Simulation summary

RPBE//r2SCAN+rVV10 run on (0001) surface of β-Si3N4 terminated by NH2 (6.0 nm⁻²) and NH (6.0 nm⁻²), etch step (*N)2ZrF2 + HCl(g) → (*N)ZrClF2 + *NH (HCl breaking the Zr-N back bond; once the site has reacted with 1 HF; Zr in place of the reacting Si atom; the site also has a dative bond to *NH; the site also has a dative bond to *NH2), A_cell = 1.50 nm² (remark: not checked against measurements; a proton is already shared or passed in the adsorbed state) finished: adsorption energy E_ads before reaction (negative = exothermic) = -0.53 eV
HSE06-D3(BJ)//r2SCAN+rVV10 run on α-cristobalite SiO2(101) terminated by 4.9 non-geminal single silanol groups per nm², reaction O-Cu(acac)* + HCOOH → O-Cu(O2CH)* + Hacac (co-reactant's ligand exchange; following O-H* + Cu(acac)2 → O-Cu(acac)* + Hacac; the grafted Cu is bonded to one O of the surface), in-plane supercell area 1.63 nm² (remark: not checked against measurements) finished: E_ads before reaction (negative = bound) = -0.98 eV, reaction energy ΔE, separated reactants → separated products = 1.01 eV, energy change from the separated reactants to the separated products, at the energetically preferred site found = 0.56 eV, energy of the adsorbed products relative to the separated reactants, before desorption = -0.07 eV, E_des of the gaseous product = 1.08 eV
HSE06-D3(BJ)//r2SCAN+rVV10 run on otherwise H-covered Si(110), reaction C2H2(g) → C2H2* (addition to dangling bonds; one C atom bonds to each site) at two top atoms that face each other across a trough (bare Si and bare Si), 1.25 nm² cell (remark: not checked against measurements) finished: E_ads before reaction (negative = bound) = -0.21 eV, reaction energy with the separated reactants as the zero of energy, to the product = -3.10 eV
HSE06-D3(BJ)//r2SCAN+rVV10 with a ωB97M-V cluster correction run on Cl/Ge(001)-(2×1), Cl-covered everywhere but the reaction site, reaction SiCl4(g) → SiCl3* + Cl* (dissociative adsorption) at the two atoms of one dimer (bare Ge and bare Ge), in-plane supercell area 2.56 nm² (remark: not checked against measurements) finished: E_ads before reaction (negative = bound) = -0.76 eV, reaction energy with the separated reactants as the zero of energy, to the product = -1.40 eV